Computed values

Task: estimate the r2SCAN result for ZrNiZn$_{5}$ (space group P4/mmm).
Answer: resistivity times mean free path along worst axis 15.0 ×10⁻¹⁶ Ω m²

Task: estimate the r2SCAN+rVV10 result for SrCaNiGa (space group R3m).
Answer: resistivity times mean free path along worst axis 19.5 ×10⁻¹⁶ Ω m²